Calculated properties

PBE+D3(BJ) gives an isolated sheet of niobium disulfide (P63/mmc) (5-layer stack) a N(E) within ~0.2 eV of E_F of 0.848 states/eV per atom. r2SCAN meta-GGA predicts that the (11-20) face of C2SiTa (R3m) (4.8 Å slab) has a N(E) within ~0.2 eV of E_F of 0.253 states/eV per atom. DFT-LDA gives the (010) face of CoGeNiSi (P21/m) (4.9 Å slab) a N(E) within ~0.2 eV of E_F of 0.638 states/eV per atom. DFT (PBE) predicts that the (100) face of NbO4Ti (Cmmm) (6.7 Å slab) has a N(E) within ~0.2 eV of E_F of 0.486 states/eV per atom. DFT (PBE) gives an isolated sheet of S3SeSnV (P21/m) (2-layer stack) a N(E) within ~0.2 eV of E_F of 0.474 states/eV per atom, a spin polarization near the Fermi level of 56.78 % and a maximum site-projected spin moment of 1.036 Bohr magnetons. WC predicts that Pb (Fm-3m) has a N(E) within ~0.2 eV of E_F of 0.491 states/eV per atom and a Fermi velocity averaged over the Fermi surface of 14.28 10⁵ m/s. DFT-LDA predicts that the (0001) face of 2H-gold (4.8 Å slab) (remark: doubtful) has a N(E) within ~0.2 eV of E_F of 0.314 states/eV per atom. DFT (PBEsol) predicts that a (0001) film of Co (about 8 Å thick) has a N(E) within ~0.2 eV of E_F of 0.815 states/eV per atom, a spin polarization near the Fermi level of -62.39 % and a maximum site-projected spin moment of 1.704 Bohr magnetons. DFT (PBE) gives the (110) face of CHf5N4 (I4/m) (10.2 Å slab) a N(E) within ~0.2 eV of E_F of 0.338 states/eV per atom. r2SCAN meta-GGA gives C4Hf2NbTi (C2/m) a N(E) within ~0.2 eV of E_F of 0.207 states/eV per atom. revPBE gives the (110) face of delta-titanium nitride (8.9 Å slab) a N(E) within ~0.2 eV of E_F of 0.394 states/eV per atom. DFT (PBE) predicts that the (010) face of AsCoPd (Pnma) (7.4 Å slab) has a N(E) within ~0.2 eV of E_F of 0.728 states/eV per atom. DFT (PBEsol) predicts that the (111) face of Al3Rh (Pm-3m) (8.9 Å slab) has a N(E) within ~0.2 eV of E_F of 0.396 states/eV per atom. DFT (PBE) gives Hf2CSi (Pmn21) a N(E) within ~0.2 eV of E_F of 0.441 states/eV per atom. DFT (PBEsol) gives the (110) face of AlCdCuMn (P4mm) (6.0 Å slab) a N(E) within ~0.2 eV of E_F of 0.731 states/eV per atom, a spin polarization near the Fermi level of -27.67 % and a maximum site-projected spin moment of 3.374 Bohr magnetons. DFT (PBEsol) predicts that a (11-20) film of AlCu (about 8 Å thick) has a N(E) within ~0.2 eV of E_F of 0.365 states/eV per atom. BLYP predicts that the (001) face of α-zirconium monosilicide (5.3 Å slab) has a N(E) within ~0.2 eV of E_F of 1.022 states/eV per atom. DFT (PBEsol) gives the (0001) face of Fe2Ni (P-3m1) (4.8 Å slab) a N(E) within ~0.2 eV of E_F of 0.951 states/eV per atom, a spin polarization near the Fermi level of -60.51 % and a maximum site-projected spin moment of 2.865 Bohr magnetons. LDA (VWN) gives a sheet of Ti2Te2P (R-3m) (1 layer) a N(E) within ~0.2 eV of E_F of 0.485 states/eV per atom. PBE+D3(BJ) gives an isolated sheet of Mo3Se3Te5Zr (Pm) (layer number N = 1) a N(E) within ~0.2 eV of E_F of 0.517 states/eV per atom. AM05 gives Al2NiRu (P4/mmm) a N(E) within ~0.2 eV of E_F of 0.353 states/eV per atom and a Fermi velocity averaged over the Fermi surface of 5.304 10⁵ m/s. r2SCAN+D3(BJ) gives the (001) face of face-centered tetragonal indium (6.7 Å slab) (remark: doubtful) a N(E) within ~0.2 eV of E_F of 0.409 states/eV per atom. DFT (PBE) gives the (100) face of MnP-type palladium monosilicide (Pnma) (11.1 Å slab) a N(E) within ~0.2 eV of E_F of 0.370 states/eV per atom. r2SCAN+rVV10 gives a sheet of FeS (P4/nmm) (5 layers) (remark: doubtful) a N(E) within ~0.2 eV of E_F of 0.446 states/eV per atom. PW91 gives a sheet of NbSnS2Se2 (Cm) (2 layers) a N(E) within ~0.2 eV of E_F of 0.429 states/eV per atom. DFT (PBEsol) predicts that Pt3Se4Te2 (C2/m) has a N(E) within ~0.2 eV of E_F of 0.287 states/eV per atom. DFT-LDA predicts that the (010) face of HfN3WZr (Imm2) (4.5 Å slab) has a N(E) within ~0.2 eV of E_F of 0.306 states/eV per atom. DFT (PBEsol) gives a (0001) slab of Mo3Sn (≈9-Å-thick layer) a N(E) within ~0.2 eV of E_F of 0.467 states/eV per atom. DFT (PBE) gives the (110) surface of WGeSi (I4mm) (9.3 Å film) a N(E) within ~0.2 eV of E_F of 0.619 states/eV per atom. revPBE gives a (001) slab of Pt4Ru (~14 Å thick ({110} of the parent cubic lattice), outermost Pt replaced by Ni) a N(E) within ~0.2 eV of E_F of 1.288 states/eV per atom. rev-vdW-DF2 predicts that an isolated sheet of S2TaTe2W (Cm) (2-layer stack) has a N(E) within ~0.2 eV of E_F of 0.693 states/eV per atom. r2SCAN+D3(BJ) predicts that an isolated sheet of NbS8Ta3 (P-3m1) (3-layer stack) (remark: doubtful) has a N(E) within ~0.2 eV of E_F of 0.484 states/eV per atom.